First-principles data

At the rev-vdW-DF2 level, C3Se8 in P-1 (external pressure of 1 GPa) shows an average volume per atom of 21.9 Å³ per atom.
At the rMGGAC level, RbBrCl2 in R-3m (biaxial ε∥ = -1%, (0001) plane) (remark: doubtful) shows a hole effective mass (harmonic mean over directions) of 2.521 mₑ.
At the optB88-vdW level, KVHFBr2 in Pmmm (remark: doubtful: it includes the strain energy of another functional's geometry) shows a formation enthalpy of -1.65 eV per atom.
According to HSE06 hybrid DFT, FeCoNi4Zn2C2 in I4/mmm has a calculated band gap of 0.00 eV.
At the r2SCAN+rVV10 level, rhenium ditelluride (ReTe2) in P-3m1 shows a magnetization M of 0.50 Bohr magnetons per atom.
According to mBEEF, FePtF6 in P-31c (spins ferromagnetic) has a magnetization M of 0.50 Bohr magnetons per atom.
According to GGA-PBEsol, Au4Ga3Bi3 in P3m1 has an average volume per atom of 23.0 Å³ per atom.
According to r2SCAN-L, Co3Ni in P-6m2 (biaxial ε∥ = +0.5%, (0001) plane) has an average volume per atom of 10.7 Å³ per atom.
According to rMS-RPBEl, LuScSe2 in P-3m1 has a density of states within about 0.4 eV of the Fermi energy of 0.418 states/eV per atom.
At the r2SCAN meta-GGA level, SrMgAg2Au3 in C2 shows a formation enthalpy of -0.48 eV per atom.
According to DFT-LDA, CaPb2Br6 in R-3m (remark: doubtful: it includes the strain energy of another functional's geometry) has a formation enthalpy of -1.54 eV per atom.
At the optB86b-vdW level, NaInMoF6 in P312 shows a magnetization M of 0.22 Bohr magnetons per atom.
At the MACE-MPA-0 (machine-learned potential) level, MnCu5P in P4/mmm shows an elastic constant C44 of 56.53 GPa, a ν_VRH of 0.342, a polycrystalline longitudinal elastic wave velocity vl of 5.007 km s⁻¹, a shear sound speed (polycrystalline) of 2.457 km s⁻¹ and a Debye temperature (elastic) of 347.9 K.
According to SevenNet-0 (machine-learned potential), Sc4Se in Cmce has a bulk modulus K of 64 GPa.
At the TM level, Pt2Cu3Au3 in Pm (Pm site ordering, fraction of unlike pairs = 33%) (remark: doubtful: it includes the strain energy of another functional's geometry) shows a formation enthalpy of -0.02 eV per atom.
According to HSE12, GdSbO4 in I4_1/a has a calculated band gap of 4.74 eV.
According to r2SCAN meta-GGA, Ga2Al2N3P in Cm (+2% uniaxial strain along [001]) has a calculated band gap of 0.00 eV.
At the PET-OMat-S (machine-learned potential) level, MgRePd6 in I4mm shows a formation enthalpy of -0.17 eV per atom.
At the DD-RSH-CAM level, C13H16Ru in P-1 (external pressure of 4 GPa) shows a calculated band gap of 5.27 eV.
According to r2SCAN meta-GGA, Fe4Ni2InGa in P-4m2 has a formation enthalpy of -0.06 eV per atom.
At the GGA-PBEsol level, B1 rubidium hydride shows a GH of 9.12 GPa, an aggregate Young's modulus Y (VRH) of 21.99 GPa, an elastic constant C11 of 28.17 GPa, an elastic constant C12 of 4.58 GPa and an elastic constant C44 of 7.67 GPa.
At the SCAN+rVV10 level, MoVTe4 in P-3m1 (biaxial ε∥ = -1%, (0001) plane) shows a calculated band gap of 0.27 eV.
At the SevenNet-l3i5 (machine-learned potential) level, Sn3CuNi2 in R-3c (remark: without LO-TO splitting) shows a highest-frequency Γ mode without LO–TO splitting of 238 1/cm.
According to HSE06 hybrid DFT, Zn3STe2 in C222 (biaxial ε∥ = -0.75%, (001) plane) has a unit cell dimension a of 4.212 Å, a b of 6.970 Å, a cell length c of 9.423 Å, a calculated density of 5.804 g/cm^3, a mean nearest-neighbour (NN) spacing of 2.550 Å and a minimum distance from S to its nearest neighbors of 2.456 Å.